Calculated properties

Within r2SCAN meta-GGA, monoclinic Mo2Mn2CrFe (No. 12) (remark: doubtful: the cells may be in different spin or electronic states, so their differences needn't come from the stated change) is found to have an energy of mixing from Mo2Cr3Fe and Mo2Mn3Fe in the R-3m structure of 33.88 meV/atom.

monoclinic Mo2MnCr2Fe (No. 12) was studied in r2SCAN meta-GGA (remark: doubtful: the cells may be in different spin or electronic states, so their differences needn't come from the stated change), where its energy of mixing from Mo2Cr3Fe and Mo2Mn3Fe in the R-3m structure equals 11.61 meV/atom.